r2SCAN gives a neutral Bi_{i} center in As4BiLa5 in I4/mmm (30-site supercell) a density of states within about 0.4 eV of the Fermi energy of 0.180 states/eV per atom.

v2-sregTM predicts that AlFeMnMo in P4mm has a density of states within about 0.4 eV of the Fermi energy of 0.522 states/eV per atom.

r2SCAN predicts that CuFe2Sc5 in Fmmm has a density of states within about 0.4 eV of the Fermi energy of 1.070 states/eV per atom.

r²SCAN+rVV10 gives a Ni_{Pt} center in fluorite-type PtSn2 in Fm-3m (site fraction 1/8) a density of states within about 0.4 eV of the Fermi energy of 0.333 states/eV per atom.

MS0 gives Ca substituting for Gd in Mg3Gd in Fm-3m (1 in 8) (remark: not the ground state; doubtful) a density of states within about 0.4 eV of the Fermi energy of 0.432 states/eV per atom, a spin polarization P close to the Fermi level of 2.92 %, a net spin magnetic moment per cell of 36.94 μ_B and a maximum site-projected spin moment of 7.244 μ_B.

HSE06 predicts that AuGa2Mg2 in C2/m has a density of states within about 0.4 eV of the Fermi energy of 0.264 states/eV per atom.

HISS gives Au7Cu2 in P-62m (remark: doubtful) a density of states within about 0.4 eV of the Fermi energy of 0.248 states/eV per atom.

PBEsol predicts that L21 Co2MnSi has a density of states within about 0.4 eV of the Fermi energy of 0.380 states/eV per atom, a spin polarization P close to the Fermi level of 62.38 % and a maximum site-projected spin moment of 2.912 μ_B. In experiments on it, the ordered moment is 3.57 μB (Heusler, for Mn).